{"compound": "Bi2Hf3MnZr3", "space_group": "No. 189", "method": "DFT (r2SCAN)", "Hf 5d orbital occupancy per atom": 3.1, "centroid of the occupied Hf 5d PDOS (EF = 0) [eV]": -1.76, "Zr 4d orbital occupancy per atom": 3.2, "centroid of the occupied Zr 4d PDOS (EF = 0) [eV]": -1.72, "Mn 3d orbital occupancy per atom": 5.7, "centroid of the occupied Mn 3d PDOS (EF = 0) [eV]": -2.54}
{"compound": "CeMo2O9Sb", "space_group": "No. 15", "method": "r2SCAN+U", "Ce 5d orbital occupancy per atom": 1.0, "centroid of the occupied Ce 5d PDOS (E_VBM = 0) [eV]": -5.61, "Ce 4f orbital occupancy per atom": 1.2, "centroid of the occupied Ce 4f PDOS (E_VBM = 0) [eV]": -0.38, "Mo 4d orbital occupancy per atom": 3.4, "centroid of the occupied Mo 4d PDOS (E_VBM = 0) [eV]": -6.43}
{"compound": "B3 beryllium selenide", "method": "DFT (r2SCAN)", "Se 4p orbital occupancy per atom": 4.3, "centroid of the occupied Se 4p PDOS (E_VBM = 0) [eV]": -2.78}
{"compound": "As4MgRh6", "space_group": "No. 187", "method": "DFT (r2SCAN)", "Rh 4d orbital occupancy per atom": 8.3, "centroid of the occupied Rh 4d PDOS (EF = 0) [eV]": -2.94, "As 4s orbital occupancy per atom": 1.6, "centroid of the occupied As 4s PDOS (EF = 0) [eV]": -12.53, "As 4p orbital occupancy per atom": 3.5, "centroid of the occupied As 4p PDOS (EF = 0) [eV]": -5.14}
{"compound": "Ir2ScY", "space_group": "No. 123", "method": "DFT (r2SCAN)", "Y 4d orbital occupancy per atom": 2.2, "centroid of the occupied Y 4d PDOS (EF = 0) [eV]": -2.88, "Sc 3d orbital occupancy per atom": 1.8, "centroid of the occupied Sc 3d PDOS (EF = 0) [eV]": -2.88, "Ir 5d orbital occupancy per atom": 8.1, "centroid of the occupied Ir 5d PDOS (EF = 0) [eV]": -2.75}
{"compound": "As2Ba8Pt", "space_group": "No. 12", "method": "DFT (r2SCAN)", "Ba 5p orbital occupancy per atom": 6.0, "centroid of the occupied Ba 5p PDOS (EF = 0) [eV]": -14.55, "Pt 5d orbital occupancy per atom": 9.5, "centroid of the occupied Pt 5d PDOS (EF = 0) [eV]": -3.08, "As 4s orbital occupancy per atom": 1.9, "centroid of the occupied As 4s PDOS (EF = 0) [eV]": -10.01}
{"compound": "TlIn2VCl6", "space_group": "P21/c", "method": "r2SCAN+U+rVV10", "V 3d orbital occupancy per atom": 3.4, "centroid of the occupied V 3d PDOS (E_VBM = 0) [eV]": -2.33, "Cl 3p orbital occupancy per atom": 5.4, "centroid of the occupied Cl 3p PDOS (E_VBM = 0) [eV]": -3.14}
{"compound": "C4F6O4Ru", "space_group": "No. 2", "method": "r2SCAN+rVV10", "F 2p orbital occupancy per atom": 5.0, "centroid of the occupied F 2p PDOS (E_VBM = 0) [eV]": -7.23}
{"compound": "As2InK3O8", "space_group": "No. 12", "method": "DFT (r2SCAN)", "K 3p orbital occupancy per atom": 6.0, "centroid of the occupied K 3p PDOS (E_VBM = 0) [eV]": -11.38, "In 5s orbital occupancy per atom": 0.5, "centroid of the occupied In 5s PDOS (E_VBM = 0) [eV]": -5.54, "In 5p orbital occupancy per atom": 0.7, "centroid of the occupied In 5p PDOS (E_VBM = 0) [eV]": -3.92}
{"compound": "AuCsS3U", "space_group": "No. 63", "method": "r2SCAN+rVV10", "Cs 5p orbital occupancy per atom": 6.0, "centroid of the occupied Cs 5p PDOS (E_VBM = 0) [eV]": -8.78, "Au 5d orbital occupancy per atom": 9.5, "centroid of the occupied Au 5d PDOS (E_VBM = 0) [eV]": -4.34, "U 6d orbital occupancy per atom": 2.4, "U 5f orbital occupancy per atom": 2.9}
{"compound": "CF6NS3Sb", "space_group": "No. 2", "method": "r2SCAN+rVV10", "N 2p orbital occupancy per atom": 3.2, "centroid of the occupied N 2p PDOS (E_VBM = 0) [eV]": -4.81, "S 3p orbital occupancy per atom": 3.5, "centroid of the occupied S 3p PDOS (E_VBM = 0) [eV]": -4.33, "F 2p orbital occupancy per atom": 5.6, "centroid of the occupied F 2p PDOS (E_VBM = 0) [eV]": -4.35}
{"compound": "Na3Pa4RbS12", "space_group": "No. 204", "method": "r2SCAN+rVV10", "Rb 4p orbital occupancy per atom": 6.0, "centroid of the occupied Rb 4p PDOS (E_VBM = 0) [eV]": -9.35, "Pa 6d orbital occupancy per atom": 2.8, "Pa 5f orbital occupancy per atom": 1.7, "centroid of the occupied Pa 5f PDOS (E_VBM = 0) [eV]": -1.08, "S 3p orbital occupancy per atom": 4.5}
{"compound": "InLa2Sn2", "space_group": "No. 127", "method": "DFT (r2SCAN)", "La 5d orbital occupancy per atom": 2.1, "centroid of the occupied La 5d PDOS (EF = 0) [eV]": -1.97, "La 4f orbital occupancy per atom": 0.1, "centroid of the occupied La 4f PDOS (EF = 0) [eV]": -1.37, "In 5s orbital occupancy per atom": 1.3, "centroid of the occupied In 5s PDOS (EF = 0) [eV]": -5.19}
{"compound": "La7Pt16", "space_group": "No. 121", "method": "DFT (r2SCAN)", "La 5d orbital occupancy per atom": 2.1, "centroid of the occupied La 5d PDOS (EF = 0) [eV]": -3.37, "La 4f orbital occupancy per atom": 0.2, "centroid of the occupied La 4f PDOS (EF = 0) [eV]": -2.68, "Pt 5d orbital occupancy per atom": 8.9, "centroid of the occupied Pt 5d PDOS (EF = 0) [eV]": -3.47}
{"compound": "CaIn5", "space_group": "Cmmm", "method": "DFT (r2SCAN)", "In 5s orbital occupancy per atom": 1.3, "centroid of the occupied In 5s PDOS (EF = 0) [eV]": -4.89, "In 5p orbital occupancy per atom": 2.0, "centroid of the occupied In 5p PDOS (EF = 0) [eV]": -3.22}
{"compound": "Ga2Rh5Y2Zn", "space_group": "No. 127", "method": "DFT (r2SCAN)", "Ga 4s orbital occupancy per atom": 1.1, "centroid of the occupied Ga 4s PDOS (EF = 0) [eV]": -7.38, "Ga 4p orbital occupancy per atom": 2.2, "centroid of the occupied Ga 4p PDOS (EF = 0) [eV]": -3.31}
{"compound": "In2OY5", "space_group": "No. 62", "method": "DFT (r2SCAN)", "O 2p orbital occupancy per atom": 4.9, "centroid of the occupied O 2p PDOS (EF = 0) [eV]": -6.00}
{"compound": "CsKPtF6", "space_group": "P-31c", "method": "DFT (r2SCAN)", "Cs 5p orbital occupancy per atom": 6.0, "centroid of the occupied Cs 5p PDOS (E_VBM = 0) [eV]": -5.76, "K 3p orbital occupancy per atom": 6.0, "centroid of the occupied K 3p PDOS (E_VBM = 0) [eV]": -10.99, "Pt 5d orbital occupancy per atom": 7.4, "centroid of the occupied Pt 5d PDOS (E_VBM = 0) [eV]": -2.94}
{"compound": "Ge2O7V2", "space_group": "No. 15", "method": "r2SCAN+U", "Ge 4s orbital occupancy per atom": 0.5, "centroid of the occupied Ge 4s PDOS (E_VBM = 0) [eV]": -9.25, "Ge 4p orbital occupancy per atom": 0.9, "centroid of the occupied Ge 4p PDOS (E_VBM = 0) [eV]": -6.11, "V 3d orbital occupancy per atom": 3.1, "centroid of the occupied V 3d PDOS (E_VBM = 0) [eV]": -2.35}
{"compound": "AgLuSn", "space_group": "No. 189", "method": "DFT (r2SCAN)", "Lu 5d orbital occupancy per atom": 2.2, "centroid of the occupied Lu 5d PDOS (EF = 0) [eV]": -2.68, "Lu 4f orbital occupancy per atom": 14, "centroid of the occupied Lu 4f PDOS (EF = 0) [eV]": -5.73, "Ag 4d orbital occupancy per atom": 9.8, "centroid of the occupied Ag 4d PDOS (EF = 0) [eV]": -5.42}
{"compound": "BaF12Ta2", "space_group": "No. 1", "method": "DFT (r2SCAN)", "Ba 5p orbital occupancy per atom": 6.0, "centroid of the occupied Ba 5p PDOS (E_VBM = 0) [eV]": -8.30, "Ta 5d orbital occupancy per atom": 2.0, "centroid of the occupied Ta 5d PDOS (E_VBM = 0) [eV]": -3.15, "F 2p orbital occupancy per atom": 5.5, "centroid of the occupied F 2p PDOS (E_VBM = 0) [eV]": -1.62}
{"compound": "Ni2SnY2", "space_group": "No. 127", "method": "DFT (r2SCAN)", "Y 4d orbital occupancy per atom": 2.2, "centroid of the occupied Y 4d PDOS (EF = 0) [eV]": -2.32, "Ni 3d orbital occupancy per atom": 8.9, "centroid of the occupied Ni 3d PDOS (EF = 0) [eV]": -1.74, "Sn 5s orbital occupancy per atom": 1.4, "centroid of the occupied Sn 5s PDOS (EF = 0) [eV]": -7.83}
{"compound": "Ge2Mg2SrZn2", "space_group": "No. 166", "method": "DFT (r2SCAN)", "Zn 3d orbital occupancy per atom": 10, "centroid of the occupied Zn 3d PDOS (EF = 0) [eV]": -8.09, "Ge 4s orbital occupancy per atom": 1.7, "centroid of the occupied Ge 4s PDOS (EF = 0) [eV]": -8.85, "Ge 4p orbital occupancy per atom": 4.2, "centroid of the occupied Ge 4p PDOS (EF = 0) [eV]": -2.93}
{"compound": "Au8Ga2Sn", "space_group": "No. 12", "method": "DFT (r2SCAN)", "Au 5d orbital occupancy per atom": 9.7, "centroid of the occupied Au 5d PDOS (EF = 0) [eV]": -4.59, "Ga 4s orbital occupancy per atom": 1.4, "centroid of the occupied Ga 4s PDOS (EF = 0) [eV]": -6.80, "Ga 4p orbital occupancy per atom": 2.4, "centroid of the occupied Ga 4p PDOS (EF = 0) [eV]": -4.19}